Calculated properties

[rev-vdW-DF2] amorphous SiO2 surface carrying 4.1 × 10¹⁴ OH/cm², band of the symmetric C-H stretch of CH3 bonded to C (mixed with the antisymmetric C-H stretch of CH3 bonded to N; one mode per cell) at the reacting site after the step O-H* + (O)2Hf(NEtMe)2* → (O)3Hf(NEtMe)* + HNEtMe (earlier: Hf(NEtMe)4 binds at O-H and loses NEtMe as HNEtMe, then the grafted group loses NEtMe as HNEtMe to another O-H), 1.5 nm² cell (remark: one small patch, and a learned potential made the glass; the product may have lower forms): mean bond length ⟨r⟩ of the stretching bonds = 1.101 Å